Formula; Symmetry; System; Functional; Total energy per atom referenced to zero strain [meV/atom]; Mean in-plane normal stress in the tension-positive convention [GPa]
silver aluminium selenide (AgAlSe2); #156; under biaxial strain of -1.5% in the (0001) plane; PET-OMat-S (machine-learned potential); 3.490; -1.735